{"formula": "Ga2Se3O12", "sg": "R-3", "xc": "r2SCAN", "n-type DOS effective mass [m_0]": 0.52, "conduction-band effective DOS at 300 K [per cm³]": 9.4e+18, "energy difference between the first and second conduction bands [eV]": 1.72, "hole effective mass m_p* [m_0]": 11, "m_dh* [m_0]": 16, "effective density of states for holes at T = 300 K [per cm³]": 1.6e+21}
{"formula": "MoNaRb2OF5", "sg": "Fmm2", "xc": "r²SCAN+U", "n-type DOS effective mass [m_0]": 10, "conduction-band effective DOS at 300 K [per cm³]": 8.3e+20, "energy distance to the next-lowest conduction band with the same spin orientation [eV]": 1.09, "m_dh* [m_0]": 28, "effective density of states for holes at T = 300 K [per cm³]": 3.8e+21, "ΔE to next VB (same spin) [eV]": 1.42}